DFT results

formula; space group; case; functional; remark; result; expt.
Ca2MgAuN; P4/mmm, No. 123; -; LDA; -; E_f -0.96 eV atom⁻¹; -
MgZn3S2Se2; R3m; -; PBE0; -; calculated direct gap E_g,dir 3.461 eV; -
TiPt3SiGe; P-6m2, No. 187; -; LDA; -; calculated E_gap 0.00 eV; -
B7N2P5; I-4m2, No. 119; -; HSE06; -; calculated E_gap 1.38 eV; -
RaMgBiH; P3m1, No. 156; -; r2SCAN; -; "directionally averaged hole effective mass (harmonic mean) 0.347 m_e; Voigt–Reuss–Hill shear modulus 22.63 GPa; Hill-averaged Young's modulus 55.15 GPa; elastic tensor component C11 75.66 GPa; elastic tensor component C12 23.96 GPa"; -
ZnSn2Se3; I4/mmm, No. 139; in the unit cell of CdSn2Se3; PBEsol; -; "reflectance at 589 nm 53.90 %; n(589 nm) 4.519; extinction coefficient at 589 nm 2.958; n(193 nm) 1.370; extinction coefficient at 193 nm 1.906"; -
CaAuAs; P4/nmm; -; HSE06; doubtful: it includes the strain energy of another functional's geometry; total energy with respect to the P-6m2 structure 120.8 meV per atom; -
full-Heusler LuNi2Sn; -; in the unit cell of UNi2Sn; r2SCAN; -; magnetic moment 0.00 Bohr magnetons per atom; -
Cu2Se3; Cmcm, No. 63; -; LDA; -; density of states N(E) averaged over approximately E_F ± 0.2 eV 0.484 states/eV per atom; -
MoCuCo; P2_1/m, No. 11; in the unit cell of MoIrCo; HSEsol; -; calculated E_gap 0.00 eV; -
CaIrO3-type Fe2O3; -; -1.6% (001) biaxial strain; MACE-MPA-0 (machine-learned potential); -; "strain energy 5.462 meV per atom; mean in-plane normal stress in the tension-positive convention -5.473 GPa"; -
Al2In6P2Sb5As; Cm; -; HSE06; doubtful: it includes the strain energy of another functional's geometry; E_f -0.26 eV atom⁻¹; -
ordered CeSeBr0.5Cl0.5; P-4m2, No. 115; under uniaxial strain of +2% in the [001] direction; OFR2; -; "spin polarization ratio near the Fermi energy 99.82 %; largest atomic spin magnetic moment 0.936 Bohr magnetons; strain energy 3.037 meV per atom; σ_uniaxial (tensile > 0) 2.220 GPa"; -
BaCoO2; Cmme, No. 67; -; TM; doubtful: the run may have ended in a false, metastable or unconverged electronic or spin state; "density of states N(E) averaged over approximately E_F ± 0.4 eV 0.659 states/eV per atom; largest atomic spin magnetic moment 2.111 Bohr magnetons"; -
Ba4CoNi3Ga8; Cm, No. 8; -; r2SCAN; -; density of states N(E) averaged over approximately E_F ± 0.4 eV 0.607 states/eV per atom; -
phenacite-type Ge3N4; -; under +3.6% shear between [1-100] and [11-20]; AM05; -; electron effective mass 0.27 m_e; -
Sr2Ca2SiGe; Imma; +3% biaxial strain in the (001) plane; WC; -; electron effective mass 0.27 m_e; -
LaCuPb; P6_3mc, No. 186; +0.75% (10-10) biaxial strain; PET-OMAD-S (machine-learned potential); -; mean atomic volume 24.6 Å^3/atom; -
SbFeO3; R3c, No. 161; -; GAM; "not the ground state; doubtful"; mean atomic volume 14.9 Å^3/atom; -
Cu2ZnGeTe4; I-4; -; r2SCAN; -; "lattice parameter a 6.023 Å; unit-cell parameter c 11.99 Å; D_calc 5.922 g cm⁻³; average nearest-neighbour interatomic distance 2.579 Å; distance from tellurium to the closest atom in its first coordination shell 2.554 Å; maximum distance from Te to its first-shell neighbors 2.646 Å"; Cu2ZnGeTe4 (stannite, I-42m): density 6.067 g/cm³ (300 K, X-ray)
C8H20Cu2I2N4S4; P-1; +1.5% biaxial strain in the (010) plane; DSH+SOC; -; calculated E_gap 4.92 eV; -
Na2BaNb2O7; I4/mmm; -; TPSS; -; calculated direct gap E_g,dir 1.973 eV; -
Li2CdSiS2Se2; Cc, No. 9; -; r2SCAN; -; E_f -1.05 eV atom⁻¹; -
ordered Cd0.2Hg0.2Zn0.6Se; Imm2, No. 44; +1% (001) biaxial strain; PBEsol; -; electron effective mass 0.05 m_e; -